Calculated properties

Calculations on the Sb_Si defect in RuSi (Pm-3m, #221) with optB86b-vdW on r²SCAN geometries (remark: not checked against measurements) yield a solution energy (against bulk Sb and bulk Si) of 2.78 eV.

Calculations on a knocked-on nitrogen atom in Si2N2O (sinoite structure, axes c < b < a, bonded to 3 Si, 200-atom cell at 0 K, kicked along [0.24 -0.08 -1], 35° from pointing at a bonded neighbour, on a line that passes 1.0 Å from the Si atom 1.4 Å ahead, one trajectory after a recoil of 20.6 eV) with r²SCAN molecular dynamics yield a potential energy over the perfect crystal's (at 292.48 fs) of 12.19 eV.

Calculations on the band of the antisymmetric Mo-O stretch of O bonded to Mo (one mode per cell) at the reacting site after the step Ge-H* + MoO2Cl2 → Ge-MoO2Cl* + HCl on H-terminated Ge(111) (one H per surface Ge atom) (1.2 nm² cell) with r²SCAN+rVV10 (remark: the product may have lower forms) yield a mean length of the stretching bonds of 1.688 Å and a Cartesian force constant between the bond's two atoms (along the bond) of 48.5 eV/Å².

With GGA-PBEsol, we obtain for vacancy-compensated Ce-doped Zn0.67Mg0.33O in the layered hexagonal phase, kept flat, with 4.17% Ce and 4.17% vacancies per cation site (stress-free, one quasi-random Zn28Mg16Ce2O48 cell) (remark: not checked against measurements) an energy relative to the wurtzite phase of 35.3 meV per formula unit.

With r²SCAN, we obtain for the Zn_Ir defect in IrSi (Pnma, #62) (rich limits set by the pure elements or spontaneous vacancies, ignoring other compounds) (remark: not checked against measurements) a solution energy (Ir-rich, Zn from bulk Zn) of 0.97 eV and a solution energy (Si-rich, Zn from bulk Zn) of -0.49 eV.

Calculations on the (C_Al + La_Al) complex in α-Al2O3 (charge +2, spin 1/2, about C1 symmetry, nucleus: Al with 6 O at 1.84 to 1.97 Å, 3.75 Å from the atom with the most spin) with DD-PBE0 on HSE06 geometries (remark: the sign means little, as η is near 1) yield a quadrupole coupling eQVzz/h of ²⁷Al of -1.69 MHz.

Calculations on the complex of two manganese atoms replacing two iridium atoms in Ir (Fm-3m, #225) (108-site supercell, 3.82 Å apart, on lattice sites 3.85 Å apart, sharing 4 host neighbours, parallel moments) with r²SCAN yield a magnetic moment of Mn of 3.53 μB.

With r²SCAN, we obtain for Mo3Si (Pm-3n) (Cr3Si-type structure, in shear on (001) along [110], other stresses relaxed) a lowest phonon frequency (over a small supercell's wavevectors without the translations, negative if imaginary, at 24.5% shear strain) of 2.38 THz.

Calculations on an O atom (bonded to 2 Ga and 2 Zn; 3.72 Å from the defect) at an O vacancy holding two H (charge +2; as one H on metal and a hydroxyl; the missing O was bonded to 2 Ga and 1 Zn; nearest metals Zn at 1.7 Å, Ga at 1.8 Å, Ga at 3.1 Å, Ga at 3.3 Å and Ga at 3.3 Å) in amorphous Ga-Zn oxide (Ga:Zn = 2:1) with HSE06 on r²SCAN geometries (remark: such values missed their lab check; a learned potential made the glass; includes a lasting rearrangement of the glass) yield a quadrupole coupling C_Q of ¹⁷O of 3.53 MHz.

With r²SCAN, we obtain for an O atom (bonded to 1 In and 2 Ga; 2.72 Å from the defect) at an O vacancy with one H 2.0 Å away (charge -1; as H on metal; the missing O was bonded to 1 In and 2 Ga; the metals nearest to the vacant site are In at 1.5 Å, Ga at 2.0 Å, Ga at 2.6 Å, Zn at 3.3 Å and Ga at 3.4 Å) in amorphous In-Ga-Zn oxide (In:Ga:Zn = 2:3:1) (remark: such values missed their lab check; a learned potential made the glass; it may ionize in a larger cell; metals trap two of the electrons, and in HSE06 such forms are almost never as stable as charge +1) a quadrupole coupling C_Q of ¹⁷O of 4.72 MHz and a field-gradient asymmetry η of 0.68.

Calculations on a Si vacancy near the Si3N4/Si(111) interface (1.7 Å into the Si from interface 1, at a site bonded to 4 Si) with r²SCAN (remark: one site in one model; one charge is only metastable; the defect moves or rebonds away from this site; the same calculation in HSE06 missed its lab check) yield a transition level above valence band of Si (+2/+1) of -0.17 eV, a transition level above valence band of Si (+2/0) of -0.51 eV, a transition level above valence band of Si (+1/0) of -0.85 eV, a transition level above valence band of Si (0/-1) of 1.98 eV and a transition level above valence band of Si (0/-2) of 1.46 eV.

Calculations on the reaction La(CF3COO)* + Cl* + CF3COOH(g) → La(CF3COO)2* + HCl(g) at a top La atom (originally bonded to 8 Cl) on LaCl3(10-10) (1.96 nm² cell) with r²SCAN+rVV10 (remark: not checked against measurements) yield a reaction energy of the ligand's uptake of -0.23 eV.

With HSE06-D3//r²SCAN+rVV10, we obtain for HNMe2 adsorbed on GaAs(110), with one OH on each top Ga and one H on each top As (coverage 0.74 per nm², reacted: C2H8N (with H from the surface, unbound)) (remark: not checked against measurements; the surface is metastable, as it has a lower form; other products may be lower) a reactive adsorption energy from the gas (negative if exothermic) of -1.67 eV.

With rev-vdW-DF2//r²SCAN+rVV10, we obtain for the reaction CH3* + H* → CH4(g) (recombinative desorption) at an adatom and the nearest rest atom (N-CH3 and In-H) on otherwise H-covered InN(0001)-(2×2) N-adatom surface (1.30 nm² cell) (remark: not checked against measurements) a reaction energy (to the adsorbed products, before desorption) of 1.15 eV.

With DD-RSH-CAM, we obtain for the Fe_i defect in anosovite-type Ta3N5 (remark: this charge state isn't settled) a distance from the Fe atom to its nearest neighbour, N (charge +3) of 2.16 Å and a distance from the Fe atom to its nearest neighbour, N (charge +2) of 2.24 Å.

Calculations on Pd substituting for one Ti atom 0.6 Å beneath the Si/Ti-terminated (131) surface of C54 TiSi2 (axes a < b < c) with r²SCAN+rVV10 on rescaled rev-vdW-DF2 geometries (remark: the same calculation in rev-vdW-DF2 missed its lab check on pure metals) yield a substitution energy (Pd taken from solid Pd, Ti returned to solid Ti) of 0.60 eV and a segregation energy (from the like site 4.6 Å deep, negative if this site is favored) of -0.74 eV.